DFT results

Crystal & Case & Method & Remark & Change in the ferromagnetic slab's spin moment on coating [μB per molecule] \\
\hline
bare Co(0001) substrate & ordered monolayer of the phosphonic acid C4H11O3P (R-PO(OH)2 → RPO3H* + ½ H2, R = butyl), packing density 4.76 molecules/nm², 1 per supercell & r2SCAN+rVV10 on rev-vdW-DF2 geometries & not checked against measurements; uncertain by about 0.2 μB & 0.3 \\